cubic perovskite LaAlO3, (210) surface by r2SCAN -> specific surface energy 1.71 J m⁻²
cobalt copper carbide Co4CuC4 (P-3m1) by r2SCAN (remark: the magnetic order is undecided) -> net magnetic moment μ 0.81 μ_B/atom
BiGeSe3 (R-3), spin-unpolarized by r²SCAN+rVV10 -> mass density 6.19 g/cc, cohesive energy 3.32 eV per atom
LiHoGe (P-62m), (11-20) surface by r2SCAN -> specific surface energy 1.37 J m⁻²
bismuth magnesium telluride Bi2Mg10Te7 (P21), (102) surface by r²SCAN+rVV10 -> specific surface energy 0.42 J m⁻²
manganese copper zinc phosphide MnCuZnP2 (Pm) by r²SCAN+rVV10 -> formation energy -0.29 eV per atom
CuPt-ordered Ga2SbAs by r²SCAN+rVV10 -> net magnetic moment μ 0.00 μ_B/atom
Pa2IrAl3 (P63/mmc) by r2SCAN -> net magnetic moment μ 0.00 μ_B/atom
platinum tin sulfide PtSnS2 (I4/mmm) by r²SCAN+rVV10 -> mass density 7.73 g/cc, ΔE vs. competing phases 342 meV atom⁻¹, cohesive energy 4.19 eV per atom, electronic density of states at the Fermi level N(EF) 0.32 per eV per atom
Co2Mn2Si3PN8 (P-4) by r2SCAN -> highest magnetic moment on any atom 3.79 Bohr magnetons, magnetization 0.00 T, energetic preference for ferromagnetism over the lowest-lying alternative ordering -182 meV per magnetic atom
scandium rhodium boride Sc3RhB2 (Pbcm) by PBEsol -> volume per atom 14.7 Å3/atom
BeAlMoO4 (Pnma) by r²SCAN+U -> modulus of rigidity 120 GPa, modulus of elasticity 304 GPa
lanthanum nickel indium oxide La2NiInO6 (P21/c) by r²SCAN+U -> highest magnetic moment on any atom 1.09 Bohr magnetons, magnetization 0.09 T, energetic preference for ferromagnetism over the lowest-lying alternative ordering 11 meV per magnetic atom
BaPbCr2O5 (P21/m) by r²SCAN+U -> formation energy -2.19 eV per atom
Ga2TaTe5 (P-1) by r²SCAN+rVV10 (remark: the magnetic order is undecided) -> highest magnetic moment on any atom 0.14 Bohr magnetons, magnetization 0.01 T, magnitude of the spin polarisation of the Fermi-level density of states 51 %, energetic preference for ferromagnetism over the lowest-lying alternative ordering 1 meV per magnetic atom
Bi2MnSnS6 (C2/m) by r²SCAN+rVV10 -> highest magnetic moment on any atom 4.22 Bohr magnetons, magnetization 0.00 T, energetic preference for ferromagnetism over the lowest-lying alternative ordering -15 meV per magnetic atom